Within PBE0-D3(BJ), the gas-phase reaction SnH3(vinyl) → SnH2 + C2H4 (remark: not checked against measurements) is found to have an enthalpy of activation at 298 K (one step) of 209.5 kJ/mol and a ΔS‡ (298 K, 1 bar), one step of -2 J/(mol K).

a single Ge-for-Mo substitution 2.4 Å deep in the Si-terminated (10-11) slab of hexagonal MoSi2 was studied in RPBE on rescaled rev-vdW-DF2 geometries (remark: the same calculation in rev-vdW-DF2 missed its lab check on pure metals; metastable, as a structure with a displaced host atom lies over 1 eV lower), where its formation energy of substitutional Ge on the Mo site (referenced to the elemental solids) equals 3.72 eV and its ΔE_seg (this site minus the equivalent site at 4.6 Å depth) equals -0.84 eV.

Within ωB97X-D3(BJ), gaseous Nb((CH3)3CNH)F4 is found to have a total dipole moment of 3.91 D.

A suspended (10-10)-oriented film, 0.43 nm in thickness, of Co (P63/mmc) (4 atomic planes, both surfaces ending in Co 0.71 Å above the adjacent plane as cut) was studied in r2SCAN on rescaled PBEsol geometries, where its maximum atomic magnetic moment equals 1.99 Bohr magnetons, its lowest site magnetic moment (largest moment taken as positive) equals 1.86 Bohr magnetons and its net total of the atom-resolved magnetic moments (4-atom cell) equals 7.70 Bohr magnetons.